[DFT (PBEsol)] CoScP (010) surface (space group Pnma), 9.3 Å film: work function = 4.01 eV
[r2SCAN meta-GGA] Ru2MoHf3, (110) slab, about 11 Å thick, with Fe for the outermost Ru (remark: doubtful): work function = 4.45 eV
[r2SCAN meta-GGA] Si3CGe2 (11-20) surface (space group P3m1), 5.5 Å film: work function = 5.03 eV
[HSE06 hybrid DFT] Ti6CBi2 (101) surface (space group I4/mmm), 14.5 Å film: work function = 4.00 eV